DFT results

crystal & case & functional & remark & elastic stiffness coefficient c11 (Voigt notation) [GPa] & elastic stiffness coefficient c12 (Voigt notation) [GPa] & elastic stiffness coefficient c13 (Voigt notation) [GPa] & elastic stiffness coefficient c33 (Voigt notation) [GPa] & elastic stiffness coefficient c44 (Voigt notation) [GPa] \\
\hline
AlN (wurtzite), B content 20.8% of cation sites & fully relaxed, single Al$_{38}$B$_{10}$N$_{48}$ SQS, single domain & r2SCAN+rVV10 & not checked against measurements & 446 & 150 & 124 & 410 & 136 \\
wurtzite AlN with Ca on 8.33% of the cation sites and Hf on 8.33% of the cation sites & (0001) film at +1% biaxial strain, one quasi-random Al40Ca4Hf4N48 cell, single domain & DFT (PBEsol) & not checked against measurements & 298 & 126 & 114 & 241 & 98 \\